First-principles data

Compound & Symmetry & Method & Result \\
\hline
calcite-type InBO3 & R-3c & r2SCAN+rVV10 & ΔEf -2.3 eV/atom \\
wulfenite (lead molybdenum oxide) & - & r²SCAN & clamped-ion permittivity ε∞ computed with the r2SCAN functional 4.91 \\